a-InGaZnO4 (low density, 5.53 g/cc), O atom (bonded to 2 In and 1 Zn; 3.06 Å from the defect) at an O vacancy (charge 0; the missing O was bonded to 3 In and 1 Zn; nearest metals In at 1.7 Å, Zn at 2.0 Å, In at 2.5 Å, In at 2.9 Å and In at 2.9 Å) by r2SCAN (remark: not checked against measurements; a learned potential made the glass; with the core hole its sign may differ) -> ΔEB(O 1s, initial state) with respect to the pristine-film O average -0.18 eV, initial-state O 1s core-level binding energy shift relative to the same atom in the defect-free structure 0.29 eV